Computed values

LDA gives ordered Hg0.5Zn0.5S (No. 156) (-3% biaxial strain in the (0001) plane) a mean atomic volume of 20.8 Å^3/atom.

PBE gives RbF (rubidium fluoride) (No. 216) a Voigt–Reuss–Hill shear modulus of 2.87 GPa, a Hill-averaged Young's modulus of 8.17 GPa, an energy relative to the rock-salt phase of 74.16 meV/atom and an isotropic Poisson ratio (VRH) of 0.423. Experiment gives RbF (NaCl structure, Fm-3m) a Young's modulus of 33.35 GPa (polycrystal, 298 K, Voigt-Reuss-Hill average of single-crystal constants, from single-crystal elastic constants). Experiment gives RbF (rock salt, Fm-3m) a shear modulus of 12.74 GPa (single crystal, 300 K, Hill average from single-crystal constants, ultrasonic pulse) and a Poisson's ratio of 0.299 (295 K, Hill average of single-crystal constants, ultrasonic pulse).